DFT results

Compound	Space group	Case	Theory	Remark	Result
YPt$_{2}$Cu$_{2}$	I4/mmm, No. 139	-	r2SCAN	-	density of electronic states g(E) within roughly 0.4 eV on either side of the Fermi level 0.320 states/eV per atom
AuZn$_{4}$Ga	P4/mmm, No. 123	-	r2SCAN+D3(BJ)	-	density of electronic states g(E) within roughly 0.4 eV on either side of the Fermi level 0.210 states/eV per atom
AuAg$_{2}$	Fddd, No. 70	cadmium on the silver site (Cd$_\text{Ag}$) (next to 8 Ag and 4 Au), 1 in 16	HISS	-	density of electronic states g(E) within roughly 0.4 eV on either side of the Fermi level 0.232 states/eV per atom
IrIn$_{3}$	P4$_{2}$/mnm, No. 136	silver on the indium site (Ag$_\text{In}$) (8-fold site), 1 in 24	vdW-DF-C09	-	density of electronic states g(E) within roughly 0.4 eV on either side of the Fermi level 0.337 states/eV per atom
TaIr$_{3}$Al$_{2}$	P4/mmm, No. 123	neutral vacant tantalum site (Va$_\text{Ta}$), 24-atom cell	HSE06	-	density of electronic states g(E) within roughly 0.4 eV on either side of the Fermi level 0.312 states/eV per atom
Ir$_{2}$NiCu$_{2}$Al$_{3}$	Cmm2, No. 35	-	HSEsol	-	density of electronic states g(E) within roughly 0.4 eV on either side of the Fermi level 0.346 states/eV per atom
Mg$_{14}$NiSn	Amm2, No. 38	neutral vacant magnesium site (Va$_\text{Mg}$) (site 1 of 7), 32-atom cell	TPSS	-	density of electronic states g(E) within roughly 0.4 eV on either side of the Fermi level 0.406 states/eV per atom
Co3Ga4	C2/m	-	HSE06	-	density of electronic states g(E) within roughly 0.4 eV on either side of the Fermi level 0.466 states/eV per atom
TiCo$_{2}$Al$_{2}$	I4/mmm, No. 139	hafnium on the titanium site (Hf$_\text{Ti}$), 1 in 5	r2SCAN	-	density of electronic states g(E) within roughly 0.4 eV on either side of the Fermi level 0.796 states/eV per atom; spin polarization around the Fermi energy -39.13 %; M$_{tot}$ per cell 16.14 μ_B; maximum spin magnetic moment on a single atom 1.633 μ_B
SrPd$_{3}$Au$_{2}$	P6/mmm, No. 191	neutral palladium self-interstitial (Pd$_\text{i}$), 36-atom cell	mBEEF	-	density of electronic states g(E) within roughly 0.4 eV on either side of the Fermi level 0.591 states/eV per atom
La$_{2}$PdAs$_{2}$	P6$_{3}$/mmc, No. 194	neutral arsenic on the palladium site (As$_\text{Pd}$), 30-atom cell	HSE06	-	density of electronic states g(E) within roughly 0.4 eV on either side of the Fermi level 0.202 states/eV per atom
FeCo$_{5}$Ga$_{6}$	C2/m, No. 12	-	r2SCAN	-	density of electronic states g(E) within roughly 0.4 eV on either side of the Fermi level 0.398 states/eV per atom
VMo2NbSe8	P-6m2	As substituting for Se (site 4 of 4), 1 in 24	HSE06+D3(BJ)	doubtful: the cells may be in different spin or electronic states, so their differences needn't come from the stated change	density of electronic states g(E) within roughly 0.4 eV on either side of the Fermi level 0.155 states/eV per atom; spin polarization around the Fermi energy 20.44 %; M$_{tot}$ per cell 5.333 μ_B
Mg3Y3PtPd2	P31m	Sn substituting for Mg, 1 in 9	HSE06	-	density of electronic states g(E) within roughly 0.4 eV on either side of the Fermi level 0.551 states/eV per atom
La$_{2}$Cu$_{2}$O$_{5}$	Pbam, No. 55	-	r2SCAN+rVV10	-	density of electronic states g(E) within roughly 0.4 eV on either side of the Fermi level 0.242 states/eV per atom
Hf$_{5}$ZrC$_{4}$N$_{2}$	P3m1, No. 156	chlorine on the carbon site (Cl$_\text{C}$) (site 1 of 4), 1 in 16	vdW-DF2	-	density of electronic states g(E) within roughly 0.4 eV on either side of the Fermi level 0.201 states/eV per atom
Ti4RuAlN2	P-6m2	Sn substituting for Ru, 1 in 4	HSE03	-	density of electronic states g(E) within roughly 0.4 eV on either side of the Fermi level 0.397 states/eV per atom
MnFe$_{6}$Ga$_{6}$	Immm, No. 71	-	PBEsol	-	density of electronic states g(E) within roughly 0.4 eV on either side of the Fermi level 0.542 states/eV per atom; spin polarization around the Fermi energy -34.06 %; maximum spin magnetic moment on a single atom 3.571 μ_B
Pt$_{9}$ZnSn$_{2}$	P4/mmm, No. 123	bismuth on the tin site (Bi$_\text{Sn}$), 1 in 8	PBEsol	-	density of electronic states g(E) within roughly 0.4 eV on either side of the Fermi level 0.502 states/eV per atom
Ti$_{2}$V$_{3}$C$_{4}$	C2/m, No. 12	chromium on the vanadium site (Cr$_\text{V}$) (5-fold site), 1 in 9	HSE06	-	density of electronic states g(E) within roughly 0.4 eV on either side of the Fermi level 0.290 states/eV per atom
Y$_{5}$Ir$_{2}$Ga	Fmmm, No. 69	hafnium on the yttrium site (Hf$_\text{Y}$) (3-fold site), 1 in 20	vdW-DF	-	density of electronic states g(E) within roughly 0.4 eV on either side of the Fermi level 0.950 states/eV per atom
Sc$_{4}$SbS$_{2}$	P2$_{1}$/m, No. 11	neutral vacant antimony site (Va$_\text{Sb}$), 28-atom cell	optB88-vdW	-	density of electronic states g(E) within roughly 0.4 eV on either side of the Fermi level 0.722 states/eV per atom
MgPd$_{2}$Ga	Fm$\bar{3}$m, No. 225	aluminum on the magnesium site (Al$_\text{Mg}$), 1 in 8	r2SCAN	-	density of electronic states g(E) within roughly 0.4 eV on either side of the Fermi level 0.374 states/eV per atom
Sr5Ge3	I4/mcm	La substituting for Sr (4-fold site), 5% La	HSE06	doubtful: the average over energy may be far from the value at the Fermi level itself, and can even change the other way	density of electronic states g(E) within roughly 0.4 eV on either side of the Fermi level 0.221 states/eV per atom
TiAl	P3m1	neutral Al vacancy (site 2 of 5), 40-atom cell	LDA	-	density of electronic states g(E) within roughly 0.4 eV on either side of the Fermi level 0.889 states/eV per atom
Sr$_{8}$PtBi$_{5}$	I$\bar{4}$, No. 82	neutral bismuth on the strontium site (Bi$_\text{Sr}$) (3-fold site), 28-atom cell	r2SCAN+D3(BJ)	-	density of electronic states g(E) within roughly 0.4 eV on either side of the Fermi level 0.453 states/eV per atom
ZrTe	P-6m2	Na substituting for Zr, 2.78% Na	r2SCAN	-	density of electronic states g(E) within roughly 0.4 eV on either side of the Fermi level 0.310 states/eV per atom
Pd13B2	P-1	Pt substituting for Pd (site 6 of 7), 1 in 26	r2SCAN+SOC	-	density of electronic states g(E) within roughly 0.4 eV on either side of the Fermi level 0.922 states/eV per atom
Pt$_{2}$S$_{3}$	C2/m, No. 12	selenium on the sulfur site (Se$_\text{S}$) (site 3 of 3), 1 in 18	GAM	-	density of electronic states g(E) within roughly 0.4 eV on either side of the Fermi level 0.242 states/eV per atom
SrMg$_{6}$Ge$_{2}$	P4/mmm, No. 123	bismuth on the germanium site (Bi$_\text{Ge}$), 1 in 8	HSE12s	-	density of electronic states g(E) within roughly 0.4 eV on either side of the Fermi level 0.300 states/eV per atom
A15-type V$_{3}$Ge	-	chromium on the germanium site (Cr$_\text{Ge}$), 12.5% Cr	HSE06	-	density of electronic states g(E) within roughly 0.4 eV on either side of the Fermi level 0.788 states/eV per atom
ScRu$_{2}$P$_{2}$	I4/mmm, No. 139	neutral argon interstitial defect (Ar$_\text{i}$), 25-atom cell	r2SCAN+SOC	-	density of electronic states g(E) within roughly 0.4 eV on either side of the Fermi level 0.346 states/eV per atom